Simulation summary

compound; space group; method; root-mean-square displacement of Sn along one axis at 298 K by r2SCAN with dispersion forces [Å]
K2Zn3SnAs4; Cm; r2SCAN+rVV10, harmonic; 0.106